First-principles data

r²SCAN run on monoclinic SrPt₂Sb₂ (C2/m) finished: interband part of Im ε(ω) at a photon energy of 3 eV = 10, interband part of Im ε(ω) at a photon energy of 5 eV = 7.0